Calculated properties

hexagonal Zr2Nb2Mn3 [P6/mmm, No. 191] was studied in DFT (r2SCAN), where its net spin moment equals 0.4 μB per atom.

monoclinic Fe11Ti4O24 [Cc, No. 9] was studied in r2SCAN+U, where its net spin moment equals 0.9 μB per atom.

Within DFT (r2SCAN), tetragonal SrOs2As2 [I4/mmm, No. 139] is found to have a net spin moment of 0.0 μB per atom.

cubic TiVRuAl [F-43m, No. 216] was studied in DFT (r2SCAN), where its net spin moment equals 0.6 μB per atom.

Within DFT (r2SCAN), monoclinic VCrGe2 [Cm, No. 8] is found to have a net spin moment of 0.0 μB per atom.

Within DFT (r2SCAN), ThHf2Fe9 [R-3m] is found to have a net spin moment of 1.5 μB per atom.

triclinic Cu3NiO4 [P-1, No. 2] was studied in r2SCAN+U, where its net spin moment equals 0.0 μB per atom.

Within r2SCAN+rVV10, InGaS3 [Cc] is found to have a net spin moment of 0.0 μB per atom.

Within r2SCAN+rVV10, Ni3AgAs3 [Pmmn] is found to have a net spin moment of 0.0 μB per atom.

Within r2SCAN+rVV10, tetragonal InNbF8 [I4/m, No. 87] is found to have a net spin moment of 0.0 μB per atom.

TlNi2Te3 [P-3m1] was studied in r2SCAN+rVV10, where its net spin moment equals 0.0 μB per atom.

Within DFT (r2SCAN), monoclinic La2PtGe [P21/m, No. 11] is found to have a net spin moment of 0.0 μB per atom.

Within optB86b-vdW, monoclinic AuSe3 [P2/c, No. 13] is found to have a net spin moment of 0.0 μB per atom.

Within DFT (r2SCAN), orthorhombic LaY2H6 [Immm, No. 71] is found to have a net spin moment of 0.0 μB per atom.

Within DFT (r2SCAN), TiMn7Ni8Sb8 [F-43m] is found to have a net spin moment of 1.2 μB per atom.

cubic Ru2MnAl [Fm-3m, No. 225] was studied in DFT (r2SCAN), where its net spin moment equals 0.0 μB per atom.

monoclinic NaFeO3 [C2/m, No. 12] was studied in DFT (r2SCAN), where its net spin moment equals 0.0 μB per atom.

Within DFT (r2SCAN), YZnGaO4 [Cm] is found to have a net spin moment of 0.0 μB per atom.

monoclinic CrTiF8 [P21, No. 4] was studied in r2SCAN+U+rVV10 (remark: the magnetic order is undecided), where its net spin moment equals 0.2 μB per atom.

Within DFT (r2SCAN), tetragonal Sr3O2(SO4) [I41/amd, No. 141] is found to have a net spin moment of 0.0 μB per atom.

Within r2SCAN+rVV10, orthorhombic NaIn2Bi [Cmcm, No. 63] is found to have a net spin moment of 0.0 μB per atom.

monoclinic Co3AuO6 [C2/m, No. 12] was studied in r2SCAN+U, where its net spin moment equals 0.0 μB per atom.

Within DFT (r2SCAN), orthorhombic Mn2Al2Sn3Si2 [Immm, No. 71] is found to have a net spin moment of 0.0 μB per atom.

tetragonal Zr4MnBi2 [I4/mcm, No. 140] was studied in DFT (r2SCAN), where its net spin moment equals 0.0 μB per atom.